First-principles data

According to DFT (PBEsol), a single In adatom at a B step (with a triangular microfacet) of Pt(111) has a dNN(Pt) at the step foot of 2.71 Å, a Bader charge at the step's foot of 0.71 e and an absolute Hirshfeld spin moment at the foot of the step of 0.00 μ_B.